DFT results

cubic Na₂TlBi (Fm-3m, No. 225) by HSE06 => calculated Eg^dir 0.46 eV